Computed values

crystal & space group & system & observed & functional & remark & result \\
\hline
Nb2BP & P63/mmc & - & - & PET-MAD-S 1.6 (machine-learned potential) & without LO-TO splitting & highest-frequency Γ mode without LO–TO splitting 598 cm^-1 \\
Al$_2$InBP$_4$ & P3m1 & - & - & PET-MAD-S 1.6+D3(BJ) (machine-learned potential) & - & V/N 19 A^3/atom \\
Ga$_2$Al$_2$PAs$_2$Sb & P2 & - & - & PBEsol & - & aggregate compressional wave velocity V$_P$ 5.241 km/s; speed of sound (shear waves, polycrystal) 2.986 km/s; Debye temperature from elastic constants 344.7 K; energy of mixing ΔE$_{mix}$ (reference states: Ga$_4$PAs$_2$Sb and Al$_4$PAs$_2$Sb, both in space group P-42m) 3.297 meV/atom \\
BiSbSeTe$_2$ & - & freestanding sheet & - & PBE & - & ionization potential (IP) 5.2 eV \\
β-Si$_3$N$_4$(0001) slab & P6$_3$/m & 5.8 Å film & Si3N4 (phase not stated): mean surface energy 1.8 J/m² (powder, clean, not oxidised) & MACE-MPA-0 (machine-learned potential) & - & E$_{surf}$ 2.6 J/m2 \\
NbOI2 & C2 & sheet, 1 layer & - & LDA & doubtful & energy of cleavage 0.2 J/m2 \\
ZrN(10-10) slab & P6$_3$/mmc & 11.0 Å film & ZrN (Fm-3m): work function 3.9 eV & PBEsol & - & WF 3.4 eV \\
CdZnTe2 & P1 & neutral Te vacancy (site 4 of 4), 32-atom cell, from the pure elements & - & PBE & doubtful: it includes the strain energy of another functional's geometry & E$_f$ 2.3 eV \\